{"compound": "missing O atom near the interface of an Al₂O₃ film on In₀.₅Ga₀.₅As(110)", "system": "0.3 Å into the amorphous Al2O3 from interface 1, the upper (110) face of In0.5Ga0.5As against Al2O3, at a site bonded to 2 Al + 1 Ga", "method": "HISS", "remark": "one site in one model; shallow levels aren't counted; includes a wider rearrangement of the stack; the carrier is trapped on other atoms nearby", "stable charge with the Fermi level at the VBM of In0.5Ga0.5As [e]": 1, "stable charge with the Fermi level at the CBM of In0.5Ga0.5As [e]": 0.00}